Computed values

At the transition-state theory on ωB97M-V//r²SCAN+rVV10 level, the reaction Ti(NMe2)4 → TiC8H24N4(H)* (in which the surface's O-H bond parts, with what it took from the surface in brackets; Ti(NMe2)4 = tetrakis(dimethylamido)titanium) on amorphous Al2O3 with 7.2 OH per nm² (1.11 nm² cell, gas at 10 Pa) (remark: r2SCAN+rVV10 missed its lab check on sticking probabilities; no saddle was found; one patch of a glass that a learned potential made; the product can fall back, so it assumes a further step that takes 1 s; the slab has a lower form) shows a log₁₀ of the net reaction rate per surface site (s⁻¹) at 150 °C, side reactions ignored of 4.2, a log₁₀ of the net reaction rate per surface site (s⁻¹) at 250 °C, side reactions ignored of 1.1, a log₁₀ of the net reaction rate per surface site (s⁻¹) at 350 °C, side reactions ignored of -2.0 and a log₁₀ of the net reaction rate per surface site (s⁻¹) at 450 °C, side reactions ignored of -4.3.

According to transition-state theory on rev-vdW-DF2//r²SCAN+rVV10, the reaction C4H10N* + H2O → BuNH2 + OH* at a full inhibitor layer of butylamine (bound by BuNH2 → C4H10N* + ½ H2; 6.1 per nm²) on bare Cu(111) surface (1.48 nm² periodic slab, gas held at 10 Pa) (remark: r2SCAN+rVV10 missed its lab check on layers' densities and losses; an unconfirmed saddle; with estimated vibrations) has a log₁₀ of the net reaction rate per surface site (s⁻¹) at 150 °C, side reactions ignored of -2.6, a log₁₀ of the net reaction rate per surface site (s⁻¹) at 250 °C, side reactions ignored of -1.5, a log₁₀ of the net reaction rate per surface site (s⁻¹) at 350 °C, side reactions ignored of -0.7 and a log₁₀ of the net reaction rate per surface site (s⁻¹) at 450 °C, side reactions ignored of -0.1.

According to transition-state theory on optB88-vdW//r²SCAN+rVV10, the reaction RuO4 → RuO3* + O* on bare Ru(0001) surface (1.01 nm² periodic slab, gas held at 10 Pa) (remark: r2SCAN+rVV10 missed its lab check on sticking probabilities; a higher saddle may lie on the way; a lower, reacted state exists; its electronic state is in doubt; other bonds change too; the path was followed in a higher electronic state) has a log₁₀ of the net reaction rate per surface site (s⁻¹) at 150 °C, side reactions ignored of 4.3, a log₁₀ of the net reaction rate per surface site (s⁻¹) at 250 °C, side reactions ignored of 4.3, a log₁₀ of the net reaction rate per surface site (s⁻¹) at 350 °C, side reactions ignored of 4.2 and a log₁₀ of the net reaction rate per surface site (s⁻¹) at 450 °C, side reactions ignored of 4.1.

According to transition-state theory on rev-vdW-DF2//r²SCAN+rVV10, the reaction Ru(EtCp)2 → C14H17Ru* + H* (by C-H scission; Ru(EtCp)2 = bis(ethylcyclopentadienyl)ruthenium) at a full inhibitor layer of bis(dimethylamino)dimethylsilane (bound by SiMe2(NMe2)2 → SiC4H12N* + C2H6N*; 1.3 per nm²), less one molecule per cell, on bare W(110) (1.48 nm² cell, gas at 10 Pa) (remark: not checked against measurements; assumes that the H is carried off; with estimated vibrations) has a log₁₀ of the net reaction rate per surface site (s⁻¹) at 150 °C, side reactions ignored of 4.2, a log₁₀ of the net reaction rate per surface site (s⁻¹) at 250 °C, side reactions ignored of 4.1 and a log₁₀ of the net reaction rate per surface site (s⁻¹) at 350 °C, side reactions ignored of 4.1.

According to transition-state theory on ωB97M-V//r²SCAN+rVV10, the reaction N-H* + GeCl4 → N-GeCl3* + HCl on a-Si3N4 slab terminated by NH2 (4.3 nm⁻²) and NH (4.3 nm⁻²) (1.16 nm² periodic slab, gas held at 10 Pa) (remark: r2SCAN+rVV10 missed its lab check on sticking probabilities; includes a surface proton's move; its edge-sharing tetrahedra may be unusually reactive; one patch of a glass that a learned potential made; the adsorbed by-product has given its proton to another atom; the slab has a lower form) has a log₁₀ of the net reaction rate per surface site (s⁻¹) at 150 °C, side reactions ignored of 1.5, a log₁₀ of the net reaction rate per surface site (s⁻¹) at 250 °C, side reactions ignored of 1.1, a log₁₀ of the net reaction rate per surface site (s⁻¹) at 350 °C, side reactions ignored of 0.7 and a log₁₀ of the net reaction rate per surface site (s⁻¹) at 450 °C, side reactions ignored of 0.5.

At the transition-state theory on HSE06-D3(BJ)//r²SCAN+rVV10 level, the reaction MoOF4 → MoOF3* + F* on a-HfO2 (6.7 OH/nm²) (1.19 nm² periodic slab, gas held at 10 Pa) (remark: r2SCAN+rVV10 missed its lab check on sticking probabilities; a higher saddle may lie on the way; includes a rearrangement of the surface; one patch of a glass that a learned potential made; other bonds change too; the adsorbed molecule has a nearly broken bond; the product can fall back, so it assumes a further step that takes 1 s) shows a log₁₀ of the net reaction rate per surface site (s⁻¹) at 150 °C, side reactions ignored of -3.1, a log₁₀ of the net reaction rate per surface site (s⁻¹) at 250 °C, side reactions ignored of -2.6, a log₁₀ of the net reaction rate per surface site (s⁻¹) at 350 °C, side reactions ignored of -2.3 and a log₁₀ of the net reaction rate per surface site (s⁻¹) at 450 °C, side reactions ignored of -2.1.

At the transition-state theory on r²SCAN+rVV10 level, the reaction Ru(tmm)(CO)3 → Ru(tmm)(CO)2* + CO (Ru(tmm)(CO)3 = tricarbonyl(trimethylenemethane)ruthenium) at a full inhibitor layer of HCOOH (bound by HCOOH + OH* → CHO2* + H2O; 4.1 per nm²), less one molecule per cell, on a-SiO2 (4.1 OH/nm²) (1.45 nm² periodic slab, gas held at 10 Pa) (remark: not checked against measurements; one patch of a glass that a learned potential made; the slab has a lower form; with estimated vibrations) shows a log₁₀ of the net reaction rate per surface site (s⁻¹) at 150 °C, side reactions ignored of -17.9, a log₁₀ of the net reaction rate per surface site (s⁻¹) at 250 °C, side reactions ignored of -14.8 and a log₁₀ of the net reaction rate per surface site (s⁻¹) at 350 °C, side reactions ignored of -12.7.

At the transition-state theory on rev-vdW-DF2//r²SCAN+rVV10 level, the reaction Ru(chd)(CO)3 → Ru(chd)(CO)2* + CO (Ru(chd)(CO)3 = tricarbonyl(1,3-cyclohexadiene)ruthenium) on TiN(111), with a full layer of O in the places of the next N, and H on one O in three (0.93 nm² cell, gas at 10 Pa) (remark: this method missed its lab check on sticking probabilities) shows a log₁₀ of the net reaction rate per surface site (s⁻¹) at 150 °C, side reactions ignored of -11.4, a log₁₀ of the net reaction rate per surface site (s⁻¹) at 250 °C, side reactions ignored of -9.2, a log₁₀ of the net reaction rate per surface site (s⁻¹) at 350 °C, side reactions ignored of -7.6 and a log₁₀ of the net reaction rate per surface site (s⁻¹) at 450 °C, side reactions ignored of -6.5.

At the transition-state theory on optB88-vdW//r²SCAN+rVV10 level, the reaction AcOH → C2H3O* + O* + H* (in which further bonds part too; AcOH = acetic acid) on bare Mo(110) surface (1.12 nm² periodic slab, gas held at 10 Pa) (remark: r2SCAN+rVV10 missed its lab check on sticking probabilities; other bonds change too; the adsorbed molecule has a nearly broken bond) shows a log₁₀ of the net reaction rate per surface site (s⁻¹) at 150 °C, side reactions ignored of 4.5, a log₁₀ of the net reaction rate per surface site (s⁻¹) at 250 °C, side reactions ignored of 4.5, a log₁₀ of the net reaction rate per surface site (s⁻¹) at 350 °C, side reactions ignored of 4.4 and a log₁₀ of the net reaction rate per surface site (s⁻¹) at 450 °C, side reactions ignored of 4.4.

According to transition-state theory on rev-vdW-DF2//r²SCAN+rVV10, the reaction Ru(tmm)(CO)3 → Ru(tmm)(CO)2* + CO (Ru(tmm)(CO)3 = tricarbonyl(trimethylenemethane)ruthenium) at a full inhibitor layer of (dimethylamino)trimethylsilane (bound by SiMe3(NMe2) + H* → SiC3H9* + C2H7N; 3.9 per nm²), less one molecule per cell, on a-Ta2O5 (4.7 OH/nm²) (1.27 nm² periodic slab, gas held at 10 Pa) (remark: not checked against measurements; one patch of a glass that a learned potential made; the slab has a lower form; with estimated vibrations) has a log₁₀ of the net reaction rate per surface site (s⁻¹) at 150 °C, side reactions ignored of -22.3, a log₁₀ of the net reaction rate per surface site (s⁻¹) at 250 °C, side reactions ignored of -18.2 and a log₁₀ of the net reaction rate per surface site (s⁻¹) at 350 °C, side reactions ignored of -15.4.